First-principles data

| crystal | symmetry | case | method | remark | result |
|---|---|---|---|---|---|
| Si<sub>0.5</sub>Ge<sub>0.5</sub>(100)-(2×1) with one H on each dimer atom, then O added at 6.5 per nm² | - | recoil ejection of O from the surface, kick along the outward normal to the O atom, which has 1 O-Ge and 1 O-Si bonds to the surface and lies 1.23 Å below the highest atom, 1.22 nm² cell at 0 K, one trajectory after a recoil of 11.4 eV | r2SCAN molecular dynamics | - | local moment μ_O (within atomic spheres, t = 66.72 fs) 1.39 μ_B; local moment μ_O (within atomic spheres, t = 98.32 fs) 1.48 μ_B |
| amorphous In-Ga-Zn-O (In:Ga:Zn = 1:3:2) | - | Ga atom (bonded to 4 O; 3.79 Å from the defect) at an O vacancy holding one H (charge -1; as H on metal; the missing O was bonded to 2 Ga and 1 Zn; nearest metals Ga at 1.5 Å, Ga at 1.6 Å, Zn at 2.0 Å, Ga at 3.5 Å and Zn at 3.5 Å) | LAK on r2SCAN geometries | such values missed their lab check; a learned potential made the glass; metals trap two of the electrons, and in HSE06 such forms are almost never as stable as charge +1 | ⁷¹Ga quadrupole coupling constant (C_Q) 24.5 MHz |
| In-Zn-O in the amorphous phase (In:Zn at. ratio 1:1) | - | Zn atom (with a share of the trapped electrons; neighbours O at 1.87, 1.94 and 2.05 Å; nearest metal In at 2.71 Å; 2.23 Å from the defect) at an O vacancy (charge 0; the missing O was bonded to 1 In and 3 Zn; nearest metals In at 1.5 Å, Zn at 1.9 Å, Zn at 2.2 Å, Zn at 2.9 Å and Zn at 3.3 Å) | r²SCAN | such values missed their lab check; a learned potential made the glass | ⁶⁷Zn quadrupole coupling constant (C_Q) -29.9 MHz; electric-field-gradient (EFG) asymmetry η 0.57 |
| amorphous In-Ga-Zn-O (In:Ga:Zn = 1:4:1) | - | O atom (bonded to 3 Ga; 3.75 Å from the defect) at an O vacancy holding one H (charge +1; as H on metal; the missing O was bonded to 2 Ga; nearest metals Ga at 1.8 Å, Ga at 2.4 Å, Zn at 2.7 Å, Ga at 2.9 Å and Zn at 3.0 Å) | r²SCAN | such values missed their lab check; a learned potential made the glass | ¹⁷O quadrupolar coupling constant C_Q 5.07 MHz; electric-field-gradient (EFG) asymmetry η 0.79 |
| clean Cu(100) single-crystal surface | - | ordered monolayer of the alcohol C4H10O (R-OH → RO* + ½ H2, R = butyl), 4.51 molecules per nm², 2 per cell | rev-vdW-DF2 | this kind of calculation missed its lab check | monolayer thickness (top atom of the uncoated surface to top atom of the molecules, excluding H) 5.4 Å |
| In-Ga-O in the amorphous phase (In:Ga at. ratio 1:1) | - | In atom (bonded to 6 O; 3.78 Å from the defect) at interstitial H (charge +1; as a hydroxyl; nearest metals In at 2.4 Å, Ga at 2.4 Å, Ga at 2.5 Å, In at 2.6 Å and In at 3.8 Å) | HSE06 on r2SCAN geometries | such values missed their lab check, which had only other elements; a learned potential made the glass | ¹¹⁵In quadrupolar coupling constant C_Q -244 MHz |
| Ni2Al3 | P-3m1 | Os migration by the vacancy mechanism, on Al's site, paired with a vacancy of Al | r²SCAN | - | q<sub>Bader</sub>(Os) at the transition state -1.17 e; magnetic moment of Os at the transition state 0 μ_B; relaxation volume at the saddle point -4.8 Å^3; d<sub>min</sub>(Os-Ni) at the TS 2.36 Å; d<sub>min</sub>(Os-Al) at the TS 2.53 Å |
| BN | F-43m | Ni on B's site, charge 0, spin 3/2, about Td symmetry, nucleus: Ni with 4 N at 1.79 Å, part of the defect and with the most spin | DD-PBE0 on HSE06 geometries | - | integrated spin magnetization in the atom's Voronoi volume 1.812 electrons |